DFT results

Mo6As5P (P-62m) by MS0 → atomic volume 15.6 Å³/atom
Pd$_9$InSb$_2$ (P$\bar{3}$m1) by rev-vdW-DF2 → atomic volume 16.2 Å³/atom
Ba$_2$HfPdO$_6$ (Fm$\bar{3}$m) by DFT-PBEsol → atomic volume 13.3 Å³/atom
Ba$_2$AgAu$_4$Sb$_3$ (P$\bar{4}$m2) by DFT-PBEsol → atomic volume 25.1 Å³/atom
RhTeS2 (C2/m) by r²SCAN+SOC → atomic volume 21.2 Å³/atom
YGaF$_6$ (Fm$\bar{3}$m) by DFT-r2SCAN → atomic volume 16.7 Å³/atom
In2GaAs2Sb (P1) by PET-OMAD-S (machine-learned potential) → atomic volume 28.2 Å³/atom
Cs$_4$OI$_2$ (I4/mmm) by MS-PBEl → atomic volume 52.1 Å³/atom